compound; case; functional; remark; (+/-) transition level below the conduction band [eV]
fluorine-on-oxygen substitutional defect in InGaZnO4 (amorphous); original O-site coordination: 1 Ga + 3 In at 1.91, 2.14, 2.26 and 2.33 Å, respectively; hybrid DFT (HSE06); "a learned potential made the glass; not checked against measurements; one site in one model"; -1.13